| Crystal | Case | Theory | Remark | Result |
|---|---|---|---|---|
| hydroxylated m-HfO2(001) surface at a bridging OH coverage of 7.6 nm⁻² | band of the bend of OH bonded to two Hf (the highest in wavenumber of 3 such; 3 modes per cell) at the reacting site before the step O-H* + MoO2Cl2 → O-MoO2Cl* + HCl, simulation cell of 1.1 nm² | GGA-PBEsol | not checked against measurements | integrated IR absorption intensity per cell, polarised along the surface normal 1.9 km/mol |
| amorphous InGaZnO4 slab bearing 6.9 OH per square nanometer of surface | band of the O-H stretch of weakly hydrogen-bonded OH bonded to Ga and W (one mode per cell) at the reacting site after the step O-WF5* + H2O → O-WF4(OH)* + HF (earlier: WF6 binds at O-H and loses F as HF), simulation cell of 1.2 nm² | GGA-PBEsol | not checked against measurements; one small patch, and a learned potential made the glass; the product may have lower forms; rough, from few k-points | IR intensity per cell summed over both in-plane directions 42 km/mol |
| Si(001)-(2×1) surface covered with adsorbed hydrogen | band of the bend of SiH bonded to two Si and Sn (the lower in wavenumber of 2 such; one mode per cell) at the reacting site after the step H* + H* → H2(g) (at neighbouring atoms of two dimers in one row (Si-H and Sn-H)), simulation cell of 2.4 nm² | r²SCAN+rVV10 | not checked against measurements; the product may have lower forms | integrated IR absorption intensity per cell, polarised along the surface normal 0.0 km/mol |
| α-cristobalite SiO2(101) with 4.9 single silanols per nm² | band of the antisymmetric C-H stretch of CH3 bonded to C (4 modes per cell) at the reacting site after the step O-H* + Ru(EtCp)(dmpd) → O-Ru(dmpd)* + EtCpH (dmpd = 2,4-dimethylpentadienyl), 1.6 nm² cell | GGA-PBEsol | not checked against measurements; the product may have lower forms; rough, from few k-points | IR intensity per cell summed over both in-plane directions 22 km/mol |
| Ru(0001), with a quarter layer of O in hcp hollows (2×2) | band of the C-H stretch of CH3 bonded to Al and Ru (the lower in wavenumber of 2 such; one mode per cell) at the reacting site after the step AlMe3 → AlMe2* + Me*, 1.0 nm² cell | r²SCAN+rVV10 | not checked against measurements; the product may have lower forms | integrated IR absorption intensity per cell, polarised along the surface normal 1.1 km/mol |
| β-Si3N4(0001) surface terminated with 6.0 NH2 and 6.0 NH per nm² | band of the antisymmetric N-H stretch of hydrogen-bonded NH2 bonded to Hf and Si (one mode per cell) at the reacting site after the step N-HfCl3* + N2H4 → N-HfCl2(NHNH2)* + HCl (earlier: HfCl4 binds at N-H and loses Cl as HCl), simulation cell of 1.5 nm² | r²SCAN+rVV10 | not checked against measurements; the product may have lower forms | integrated IR absorption intensity per cell, polarised along the surface normal 0.1 km/mol |
| GaAs(110) with OH and H coadsorbed one per site on all first-layer Ga and As atoms respectively | band of the symmetric Si-C stretch of CH3 bonded to Si (one mode per cell) at the reacting site after the step O-H* + SiMe3(NMe2) → O-SiMe3* + HNMe2, simulation cell of 1.4 nm² | r²SCAN+rVV10 | not checked against measurements; the product may have lower forms | integrated IR absorption intensity per cell, polarised along the surface normal 0.1 km/mol |
| bare Mo(110) | band of the symmetric stretch of H bonded to Mo and Si (mixed with the antisymmetric stretch of H bonded to Mo and Si; 2 modes per cell) at the reacting site before the step SiH2Cl* → SiH2* + Cl* (earlier: SiH2Cl2 dissociates at its bond to Cl), 1.1 nm² cell | GGA-PBEsol | not checked against measurements | integrated IR absorption intensity per cell, polarised along the surface normal 26 km/mol |